Computed values

Task: estimate the r2SCAN+U shifted to the HSE06 gap result for nickel gold aluminum oxide (NiAu2AlO6) (C2/c).
Answer: 589 nm index of refraction with vibration direction nearly normal to (001) 2.51, RI at 589 nm (along b) 3.05 and n(589 nm) at 3° from the a axis 3.06

Q: What does r2SCAN shifted to the HSE06 gap give for sodium palladium tin oxide (NaPdSnO4) (Imma)?
A: The refractive index n_a at 589 nm is 2.49, the RI at 589 nm (along b) is 2.34 and the c-axis refractive index at 589 nm is 2.61.

Task: estimate the r2SCAN+rVV10 shifted to the HSE06 gap result for rubidium protactinium tin sulfide (RbPaSnS4) (Imma).
Answer: refractive index n_a at 589 nm 2.81, RI at 589 nm (along b) 2.83 and c-axis refractive index at 589 nm 2.81

Task: estimate the r2SCAN shifted to the HSE06 gap result for Tl2Ni(CN)4 (P21/c).
Answer: refractive index along a* (λ = 589 nm) 2.02, c-axis refractive index at 589 nm 2.09 and RI at 589 nm (along b) 2.12

Q: What does r2SCAN shifted to the HSE06 gap give for strontium platinum iridium oxide (Sr2PtIrO6) (C2/m)?
A: The RI at 589 nm (10° from the c axis) is 2.19, the RI at 589 nm (along b) is 2.46 and the refractive index nearly perpendicular to (100) at a wavelength of 589 nm is 2.64.

Q: What does r2SCAN shifted to the HSE06 gap give for CsBiBrF3 (C2/m)?
A: The refractive index at 589 nm for light polarized at 3° to b is 1.77, the n(589 nm) at 19° from the a axis is 1.77 and the RI at 589 nm (28° from the c axis) is 1.86.

Q: What does r2SCAN shifted to the HSE06 gap give for MgHfTeO6 (P-31c)?
A: The ordinary refractive index at 589 nm is 1.97 and the c-axis refractive index at 589 nm is 1.84.

Task: estimate the r2SCAN shifted to the HSE06 gap + spin-orbit coupling result for bismuth tantalum oxide (BiTa7O19) (P-6c2).
Answer: ordinary refractive index at 589 nm 2.31 and c-axis refractive index at 589 nm 2.36

Task: estimate the r2SCAN+rVV10 shifted to the HSE06 gap result for La2OSe2 (Cmc21).
Answer: refractive index n_a at 589 nm 2.64, RI at 589 nm (along b) 2.61 and c-axis refractive index at 589 nm 2.64

Task: estimate the r2SCAN+rVV10 shifted to the HSE06 gap result for Tl2CdBr2F2 (I4/mmm).
Answer: ordinary refractive index at 589 nm 2.15 and c-axis refractive index at 589 nm 2.13

Task: estimate the r2SCAN+rVV10 shifted to the HSE06 gap result for KCuSbBr6 (C2).
Answer: n(589 nm) at 39° from the a axis 1.94, RI at 589 nm (along b) 2.19 and RI at 589 nm (44° from the c axis) 2.21

Task: estimate the r2SCAN+rVV10 shifted to the HSE06 gap result for rubidium neptunium plutonium sulfide (Rb4NpPu3S8) (R-3m).
Answer: ordinary refractive index at 589 nm 2.39 and c-axis refractive index at 589 nm 2.22

Task: estimate the r2SCAN+U shifted to the HSE06 gap result for VOF2 (C2).
Answer: refractive index nearly perpendicular to (100) at a wavelength of 589 nm 1.66, RI at 589 nm (3° from the c axis) 1.98 and RI at 589 nm (along b) 1.99

Q: What does r2SCAN+rVV10 shifted to the HSE06 gap give for GaPSe2S2 (C2)?
A: The RI at 589 nm (along b) is 2.58, the n(589 nm) at 59° from the a axis is 2.62 and the RI at 589 nm (15° from the c axis) is 2.68.

Task: estimate the r2SCAN+rVV10 shifted to the HSE06 gap result for C12H10N2O4S (P-1).
Answer: RI at 589 nm (24° from the c axis) 1.74, n(589 nm) at 50° from the a axis 1.93 and refractive index at 589 nm for light polarized at 22° to b 2.04

Task: estimate the r2SCAN shifted to the HSE06 gap result for sodium lithium rhenium chloride (NaLiReCl6) (P-31c).
Answer: ordinary refractive index at 589 nm 1.92 and c-axis refractive index at 589 nm 1.90

Q: What does r2SCAN shifted to the HSE06 gap give for potassium fluoroboratoberyllate (KBe2(BO3)F2) (R-3c)?
A: The ordinary refractive index at 589 nm is 1.48 and the c-axis refractive index at 589 nm is 1.44.
As measured, KBe2(BO3)F2 (R32) has a refractive index of 1.478 (single crystal, at 632.8 nm, in the basal plane) and a refractive index of 1.401 (single crystal, at 589.3 nm, along c).

Q: What does r2SCAN+U shifted to the HSE06 gap give for calcium cobalt hafnium oxide (Ca2CoHfO6) (P21/c)?
A: The refractive index along a* (λ = 589 nm) is 2.57, the c-axis refractive index at 589 nm is 2.59 and the RI at 589 nm (along b) is 2.61.

Task: estimate the r2SCAN+U shifted to the HSE06 gap result for manganese indium chromium oxide (MnInCrO4) (Imma).
Answer: refractive index n_a at 589 nm 2.09, RI at 589 nm (along b) 2.08 and c-axis refractive index at 589 nm 2.08

Q: What does r2SCAN+U shifted to the HSE06 gap give for copper nickel tantalum oxide (Cu2NiTaO6) (P1)?
A: The index of refraction at 589 nm for light polarized almost perpendicular to the ac-plane is 2.24, the RI at 589 nm (24° from the c axis) is 3.17 and the n(589 nm) at 23° from the a axis is 3.18.

Task: estimate the r2SCAN+U+rVV10 shifted to the HSE06 gap result for thallium tin vanadium bromide (TlSn2VBr8) (P-1).
Answer: n(589 nm) at 39° from the a axis 2.24, RI at 589 nm (21° from the c axis) 2.37 and refractive index at 589 nm for light polarized at 30° to b 2.46

Task: estimate the r2SCAN+U shifted to the HSE06 gap result for potassium thallium nickel fluoride (K2TlNiF6) (R-3).
Answer: ordinary refractive index at 589 nm 1.70 and c-axis refractive index at 589 nm 1.78

Task: estimate the r2SCAN+rVV10 shifted to the HSE06 gap result for C20H23N3O7 (P1).
Answer: n(589 nm) at 11° from the a axis 1.62, RI at 589 nm (15° from the c axis) 1.88 and refractive index at 589 nm for light polarized at 25° to b 1.93

Task: estimate the r2SCAN shifted to the HSE06 gap + spin-orbit coupling result for Cs2Pb(CO3)2 (R-3m).
Answer: ordinary refractive index at 589 nm 1.84 and c-axis refractive index at 589 nm 1.66

Q: What does r2SCAN+rVV10 shifted to the HSE06 gap give for SrLaAgTe2S (Cmcm)?
A: The refractive index n_a at 589 nm is 3.21, the RI at 589 nm (along b) is 3.32 and the c-axis refractive index at 589 nm is 3.02.

Q: What does r2SCAN shifted to the HSE06 gap give for silver vanadium fluoride (AgVF6) (P42/mcm)?
A: The ordinary refractive index at 589 nm is 2.23 and the c-axis refractive index at 589 nm is 2.18.

Task: estimate the r2SCAN+rVV10 shifted to the HSE06 gap result for La(H2PO2)3·H2O (P-1).
Answer: refractive index at 589 nm for light polarized at 18° to b 1.63, n(589 nm) at 57° from the a axis 1.66 and n(589 nm) at 38° from the a axis 1.66

Task: estimate the r2SCAN shifted to the HSE06 gap result for lithium neptunium selenide (LiNpSe2) (R-3m).
Answer: ordinary refractive index at 589 nm 3.27 and c-axis refractive index at 589 nm 2.57

Q: What does r2SCAN shifted to the HSE06 gap give for EuYSi4N7 (P63mc)?
A: The ordinary refractive index at 589 nm is 2.16 and the c-axis refractive index at 589 nm is 2.18.

Task: estimate the r2SCAN shifted to the HSE06 gap result for Na2Ag(CO3)2 (P21/c).
Answer: n(589 nm) at 30° from the a axis 1.81, RI at 589 nm (54° from the c axis) 1.90 and RI at 589 nm (along b) 2.28

Task: estimate the r2SCAN+rVV10 shifted to the HSE06 gap result for sodium lanthanum actinium sulfide (Na3LaAc2S6) (C2/m).
Answer: RI at 589 nm (37° from the c axis) 2.20, RI at 589 nm (along b) 2.32 and n(589 nm) at 47° from the a axis 2.32

Q: What does r2SCAN+rVV10 shifted to the HSE06 gap give for Rb4BiNp3Te8 (R-3m)?
A: The ordinary refractive index at 589 nm is 3.25 and the c-axis refractive index at 589 nm is 2.66.